First-principles data

Crystal & Space group & System & Functional & Maximum PF/τ at 300 K with a Seebeck coefficient of at least 100 μV/K in magnitude [×10¹⁰ W/(m K² s)] & Maximum PF/τ at 600 K with a Seebeck coefficient of at least 100 μV/K in magnitude [×10¹⁰ W/(m K² s)] \\
\hline
TeSe2 & C2 & electrons & HSE06 + SOC & 3.6 & 47 \\